| formula | case | functional | remark | result |
|---|---|---|---|---|
| vacuum-separated Hf0.5Zr0.5O2 (010) slab containing 6 cation planes and constructed from the non-centrosymmetric orthorhombic structure (space group Pca2_1) | Ps along c, interleaved Hf and Zr atomic layers, double-sided NH3 adsorption, 1 per side per 27 Å² cell | HSE06 on r2SCAN+rVV10 geometries | not checked against measurements; sensitive to the arrangement of H; the k-mesh can miss a band edge | ionization energy averaged over both surfaces 6.16 eV; mean of the top- and bottom-surface EAs 0.79 eV; calculated band-gap energy (counting any surface states) 5.38 eV |
| vacuum-separated ZrO2 (010) slab containing 4 cation planes and constructed from the non-centrosymmetric orthorhombic structure (space group Pca2_1) | bare slab, in-plane cell relaxed, areas taken before relaxation, polar axis [001] | one-shot HSE06 on r2SCAN+rVV10 orbitals and geometries | not checked against measurements; the k-mesh can miss a band edge | ionization energy averaged over both surfaces 8.22 eV; mean of the top- and bottom-surface EAs 3.02 eV; calculated band-gap energy (counting any surface states) 5.20 eV |
| unsupported 5-cation-layer HfO2 (101) slab cleaved from the tetragonal P42/nmc phase | indexed with a = 3.6 Å, b = 3.6 Å, c = 5.2 Å, coverage of 1 H2O per 45 Å² on each surface | one-shot HSE06 on r2SCAN+rVV10 orbitals and geometries | not checked against measurements; sensitive to the arrangement of H; the k-mesh can miss a band edge | ionization energy averaged over both surfaces 7.72 eV; mean of the top- and bottom-surface EAs 1.54 eV; calculated band-gap energy (counting any surface states) 6.18 eV |
| freestanding (11-20)-oriented α-Al2O3 (corundum structure, R-3c) film 3 cation layers thick | bare slab, Miller indices for a 4.8 × 4.8 × 13.0 Å cell | one-shot HSE06 on r2SCAN+rVV10 orbitals and geometries | not checked against measurements; it may have no barrier to the lower form; only metastable; the k-mesh can miss a band edge | ionization energy averaged over both surfaces 8.08 eV; mean of the top- and bottom-surface EAs 3.14 eV; calculated band-gap energy (counting any surface states) 4.94 eV |
| a free-standing (001) film of 5 cation layers cut from rutile (P42/mnm) SnO2 | bare | one-shot HSE06 on r2SCAN+rVV10 orbitals and geometries | not checked against measurements; the k-mesh can miss a band edge | ionization energy averaged over both surfaces 7.58 eV |
| a free-standing (100) film of 6 cation layers cut from body-centred tetragonal (P42/mnm) AlN | indexed on a 5.3 × 5.3 × 3.1 Å cell, bare | HSE06 on r2SCAN+rVV10 geometries | this method missed its lab check; the k-mesh can miss a band edge | bulk-referenced ionization potential (average of the two surfaces) 6.68 eV |